First-principles data

[DFT (r2SCAN)] tetragonal Ag₂MgSiTe₄ in I4̄2m, tetragonal: optical dielectric constant calculated with r2SCAN = 7.99
[DFT (r2SCAN)] Ag2ZrTeO6 in R-3: optical dielectric constant calculated with r2SCAN = 4.78
[DFT (r2SCAN)] orthorhombic CsTaWO₆ in Ima2, orthorhombic: optical dielectric constant calculated with r2SCAN = 4.55
[DFT (r2SCAN)] monoclinic InSeS in P2₁/c, monoclinic: optical dielectric constant calculated with r2SCAN = 7.59
[DFT (r2SCAN)] BaZnSiO4 in P63: optical dielectric constant calculated with r2SCAN = 3.01
[DFT (r2SCAN)] orthorhombic ordered In₀.₂Al₀.₈Sb in Imm2, orthorhombic: optical dielectric constant calculated with r2SCAN = 10.83
[DFT (r2SCAN)] orthorhombic Rb₂SrBr₄ in Pbam, orthorhombic: optical dielectric constant calculated with r2SCAN = 2.56
[DFT (r2SCAN)] chalcopyrite CuAlS2 in I-42d: optical dielectric constant calculated with r2SCAN = 5.98
[DFT (r2SCAN)] Pb6GeO8 in F-43m: optical dielectric constant calculated with r2SCAN = 4.58
[DFT (r2SCAN)] monoclinic LaGeS₃ in P2₁/c, monoclinic: optical dielectric constant calculated with r2SCAN = 6.48
[DFT (r2SCAN)] HgZn4Se4S in Imm2: optical dielectric constant calculated with r2SCAN = 6.92
[DFT (r2SCAN)] Zn4O3S in I-42m: optical dielectric constant calculated with r2SCAN = 4.90